| Crystal | Space group | Case | Theory | ΔE_sub [eV] |
|---|---|---|---|---|
| Ca3ZnO | R-3m | Al substituting for Zn, 1 in 7 | r2SCAN+rVV10 | -0.40 |